r2SCAN+rVV10 gives rhombohedral C3 Hf2 N1 Ti2 in R-3m an electronic DOS in a window of about ±0.4 eV centered on the Fermi energy of 0.142 states/eV per atom.
DFT-LDA predicts that P substituting for Se (next to 2 Sc and 2 Zr) in Sc2ZrAs2Se2 in Pmmm (1 in 8) has an electronic DOS in a window of about ±0.4 eV centered on the Fermi energy of 0.370 states/eV per atom.
GGA-PBEsol predicts that O_N in WC-type TaN (dopant: O, 12.5%) has an electronic DOS in a window of about ±0.4 eV centered on the Fermi energy of 0.174 states/eV per atom.
r2SCAN meta-GGA predicts that a neutral H interstitial in Pb2Ge5Si5 in P3m1 (36-atom cell) has an electronic DOS in a window of about ±0.4 eV centered on the Fermi energy of 0.120 states/eV per atom.
GGA-PBE predicts that Ni_Si (next to 6 Co, 1 Pt and 6 Si) in rhombohedral Co3PtSi4 (cobalt platinum silicide) in R3 (dopant: Ni, 25%) has an electronic DOS in a window of about ±0.4 eV centered on the Fermi energy of 0.903 states/eV per atom, a spin polarization ratio near the Fermi energy of -23.12 %, a M_tot per cell of 1.398 μ_B and a maximum local spin moment of 0.397 μ_B.
GGA-PBE predicts that a neutral W-on-Hf antisite (6-fold site) in HfWN2 in P3 (36-atom cell) has an electronic DOS in a window of about ±0.4 eV centered on the Fermi energy of 0.274 states/eV per atom.
GGA-PBE predicts that W substituting for Mo (3-fold site) in Hf2Mo2C3 in R3m (1 in 8) has an electronic DOS in a window of about ±0.4 eV centered on the Fermi energy of 0.428 states/eV per atom.
GGA-PBE gives monoclinic Ge1 Si1 Ti1 Zr1 in Pm an electronic DOS in a window of about ±0.4 eV centered on the Fermi energy of 0.404 states/eV per atom.
GGA-PBE predicts that vanadium replacing Ti in orthorhombic TiTaSi4 (titanium tantalum silicide) in F222 (1/6 substitution) has an electronic DOS in a window of about ±0.4 eV centered on the Fermi energy of 0.315 states/eV per atom.
GGA-PBEsol predicts that Se_i^0 in tetragonal In2 Se1 Te1 in P4/mmm (32 atoms per supercell) has an electronic DOS in a window of about ±0.4 eV centered on the Fermi energy of 0.398 states/eV per atom.
r2SCAN meta-GGA predicts that Mo_Nb^0 (site 2 of 2) in monoclinic intermetallic Nb2Mo4IrPt in Pm (32 atoms per supercell) has an electronic DOS in a window of about ±0.4 eV centered on the Fermi energy of 0.971 states/eV per atom.
DFT-LDA gives a neutral Sb vacancy in ThSbSe in P4/nmm (24-atom cell) an electronic DOS in a window of about ±0.4 eV centered on the Fermi energy of 0.578 states/eV per atom.
GGA-PBEsol gives a neutral C vacancy (next to 4 Nb and 2 Ti) in TiNbC2 in P4/mmm (32-atom cell) an electronic DOS in a window of about ±0.4 eV centered on the Fermi energy of 0.288 states/eV per atom.
DFT-LDA gives As_Si (next to 6 Ni and 4 Si) in orthorhombic Ge1 Ni4 Si3 in Pmm2 (dopant: As, 16.7%) an electronic DOS in a window of about ±0.4 eV centered on the Fermi energy of 0.378 states/eV per atom.
r2SCAN meta-GGA gives Ru an electronic DOS in a window of about ±0.4 eV centered on the Fermi energy of 0.737 states/eV per atom.
GGA-PBE gives the (110) surface of alpha-WB in I41/amd (5.6 Å film) an electronic DOS in a window of about ±0.4 eV centered on the Fermi energy of 0.456 states/eV per atom.
GGA-PBE predicts that a neutral Si vacancy (next to 2 Ge and 2 Si) in Si3CGe2 in I-4m2 (30-atom cell) has an electronic DOS in a window of about ±0.4 eV centered on the Fermi energy of 0.052 states/eV per atom.
GGA-PBE gives spinel MnFe2O4 in Fd-3m (remark: not the ground state; doubtful) an electronic DOS in a window of about ±0.4 eV centered on the Fermi energy of 1.040 states/eV per atom and a spin polarization ratio near the Fermi energy of -4.62 %.
optB88-vdW gives tetragonal intermetallic TiAu4 in I4/m (remark: doubtful) an electronic DOS in a window of about ±0.4 eV centered on the Fermi energy of 0.483 states/eV per atom.
GGA-PBEsol predicts that Pb_Tl in hexagonal C1 S1 Tl2 V1 in P-6m2 (dopant: Pb, 25%) has an electronic DOS in a window of about ±0.4 eV centered on the Fermi energy of 0.529 states/eV per atom, a spin polarization ratio near the Fermi energy of 43.63 %, a M_tot per cell of 1.553 μ_B and a maximum local spin moment of 1.025 μ_B.
GGA-PBE gives P substituting for C in TiMo3C2N2 in P-3m1 (25% P) an electronic DOS in a window of about ±0.4 eV centered on the Fermi energy of 0.374 states/eV per atom.
GGA-PBE gives cubic Ge4 Si1 Ta3 in P-43m an electronic DOS in a window of about ±0.4 eV centered on the Fermi energy of 0.736 states/eV per atom and a maximum zone-centre vibrational frequency of the computational cell of 288.7 cm^-1.
revPBE+D3(BJ) predicts that Ba2MgInSiGe in Cm has an electronic DOS in a window of about ±0.4 eV centered on the Fermi energy of 0.467 states/eV per atom.
GGA-PBEsol gives Zn_Co in half-Heusler MnCoTe (1/8 substitution) an electronic DOS in a window of about ±0.4 eV centered on the Fermi energy of 0.390 states/eV per atom, a spin polarization ratio near the Fermi energy of 65.30 %, a M_tot per cell of 35 μ_B and a maximum local spin moment of 3.630 μ_B.